First-principles data

At the r²SCAN+D3(BJ) level, a sheet of HfPtSe3Te (C2/m) (1 layer) shows a calculated band gap E_g of 0.00 eV.